Computed values

Within PET-OMat-S (machine-learned potential), Mg2AgInSe4 (I-42m) (+0.75% biaxial strain in the (100) plane) (remark: without LO-TO splitting) is found to have a highest phonon wavenumber at q = 0 (without LO–TO splitting) of 265 cm-1.
B₅N₃PAs (Imm2, #44) (+2.25% shear strain between [001] and [100]) was studied in DFT-HSE06 (remark: without LO-TO splitting), where its highest phonon wavenumber at q = 0 (without LO–TO splitting) equals 1070 cm-1.